First-principles data

Q: What does WC give for CsNiO2 [Cmcm] (no spin)?
A: The calculated band gap is 0.00 eV.